r2SCAN+rVV10 predicts that BaInP [No. 62] (at 600 kelvin) has a frequency below which heat is carried in 100 nm grains (50%) of 45 cm-1 and a frequency below which heat is carried in 100 nm grains (90%) of 103 cm-1.

r2SCAN+U predicts that Ba2Ni3O8 [No. 12] (at 300 kelvin) has a frequency below which heat is carried in 100 nm grains (50%) of 88 cm-1 and a frequency below which heat is carried in 100 nm grains (90%) of 299 cm-1.

DFT (r2SCAN) predicts that LiLa4AuO8 [No. 65] (at 300 kelvin) has a frequency below which heat is carried in 100 nm grains (50%) of 80 cm-1 and a frequency below which heat is carried in 100 nm grains (90%) of 350 cm-1.

r2SCAN+U predicts that BaFe2(SeO3)4 [No. 13] (at 600 kelvin) has a frequency below which heat is carried in 100 nm grains (50%) of 53 cm-1 and a frequency below which heat is carried in 100 nm grains (90%) of 287 cm-1.

DFT (r2SCAN) gives Ag3SnP7 [No. 11] (at 600 kelvin) a frequency below which heat is carried in 100 nm grains (50%) of 40 cm-1 and a frequency below which heat is carried in 100 nm grains (90%) of 124 cm-1.

DFT (r2SCAN) predicts that SrRh2(SeO3)4 [No. 10] (at 300 kelvin) has a frequency below which heat is carried in 100 nm grains (50%) of 75 cm-1 and a frequency below which heat is carried in 100 nm grains (90%) of 230 cm-1.

DFT (r2SCAN) predicts that SrPd(SeO3)2 [No. 15] (at 600 kelvin) has a frequency below which heat is carried in 100 nm grains (50%) of 51 cm-1 and a frequency below which heat is carried in 100 nm grains (90%) of 265 cm-1.

r2SCAN+rVV10 gives MgPTe3 [No. 12] (at 600 kelvin) a frequency below which heat is carried in 100 nm grains (50%) of 35 cm-1 and a frequency below which heat is carried in 100 nm grains (90%) of 69 cm-1.

DFT (r2SCAN) predicts that ScSeS [P-1] (at 300 K) has a frequency below which heat is carried in 100 nm grains (50%) of 73 cm-1 and a frequency below which heat is carried in 100 nm grains (90%) of 241 cm-1.

DFT (r2SCAN) predicts that InIrSe3 [No. 12] (at 300 kelvin) has a frequency below which heat is carried in 100 nm grains (50%) of 49 cm-1 and a frequency below which heat is carried in 100 nm grains (90%) of 106 cm-1.

DFT (r2SCAN) gives aluminum monoxycarbide [No. 166] (at 600 kelvin) a frequency below which heat is carried in 100 nm grains (50%) of 225 cm-1 and a frequency below which heat is carried in 100 nm grains (90%) of 435 cm-1.

r2SCAN+rVV10 predicts that niobium oxytrifluoride [No. 39] (at 300 kelvin) has a frequency below which heat is carried in 100 nm grains (50%) of 97 cm-1 and a frequency below which heat is carried in 100 nm grains (90%) of 688 cm-1.

DFT (r2SCAN) predicts that 2H delafossite copper indium oxide (at 600 kelvin) has a frequency below which heat is carried in 100 nm grains (50%) of 77 cm-1 and a frequency below which heat is carried in 100 nm grains (90%) of 190 cm-1.

DFT (r2SCAN) predicts that MgRuO4 [No. 14] (at 300 kelvin) has a frequency below which heat is carried in 100 nm grains (50%) of 109 cm-1 and a frequency below which heat is carried in 100 nm grains (90%) of 264 cm-1.

r2SCAN+rVV10 predicts that CdSnSb2 [I-42d] (at 300 K) has a frequency below which heat is carried in 100 nm grains (50%) of 38 cm-1 and a frequency below which heat is carried in 100 nm grains (90%) of 96 cm-1.

r2SCAN+rVV10 predicts that ordered Sr0.5Ca0.5P [No. 189] (at 300 kelvin) has a frequency below which heat is carried in 100 nm grains (50%) of 85 cm-1 and a frequency below which heat is carried in 100 nm grains (90%) of 189 cm-1.